{"compound": "AlGa₃InP₂As₃", "space_group": "Cm", "method": "DFT-LDA", "remark": "doubtful: it includes the strain energy of another functional's geometry", "enthalpy of mixing ΔH_mix from the Cm end members In₄AlP₂As₃ and Ga₄AlP₂As₃ [meV per atom]": 4.360}